Computed values

We ran PBE+D3(BJ) on Mo4SSe6Te (Pm) (+4.5% uniaxial strain along [010]) and found that its lattice parameter a is 5.629 Å, its b lattice parameter is 3.437 Å, its c-axis length is 12.72 Å, its ρ_calc is 6.862 g/cc, its avg. NN distance rNN is 2.504 Å and its min. S–1NN distance is 2.388 Å.
We ran r²SCAN on MgZn3Te4 (Amm2) ((001)-plane biaxial strain: -0.75%) and found that its lattice parameter a is 4.346 Å, its b lattice parameter is 8.706 Å, its c-axis length is 12.53 Å, its ρ_calc is 5.119 g/cc, its avg. NN distance rNN is 2.660 Å and its min. Zn–1NN distance is 2.633 Å.
We ran PBEsol on CdZn3S2Te2 (Cmm2) (Cmm2 configuration) and found that its lattice parameter a is 8.218 Å, its b lattice parameter is 8.307 Å, its c-axis length is 5.799 Å, its ρ_calc is 5.267 g/cc and its avg. NN distance rNN is 2.453 Å.
We ran PBE+D3(BJ) on Sn2SSe2Te (P3m1) and found that its lattice parameter a is 3.824 Å, its c-axis length is 12.25 Å, its ρ_calc is 5.939 g/cc, its avg. NN distance rNN is 2.773 Å, its min. S–1NN distance is 2.639 Å and its longest S bond length in the first coordination shell is 2.639 Å.
We ran PBE+U on Mg2MnAlO5 (Ima2) and found that its lattice parameter a is 14.26 Å, its b lattice parameter is 5.137 Å and its c-axis length is 5.185 Å.
We ran PBE+D3(BJ) on InGaSSe (Pm) and found that its lattice parameter a is 6.610 Å, its b lattice parameter is 3.819 Å, its c-axis length is 16.04 Å, its ρ_calc is 4.847 g/cc, its avg. NN distance rNN is 2.486 Å and its β (conventional cell) is 90.04 deg.
We ran r2SCAN+D3(BJ) on TaMoSn2S8 (Pmm2) and found that its lattice parameter a is 3.422 Å, its b lattice parameter is 12.04 Å, its c-axis length is 6.160 Å, its ρ_calc is 5.044 g/cc, its avg. NN distance rNN is 2.472 Å and its min. Ta–1NN distance is 2.465 Å.
When Rb2MnV4O13 (I4mm) is calculated with PBE+U, the lattice parameter a is 7.884 Å and the c-axis length is 11.38 Å.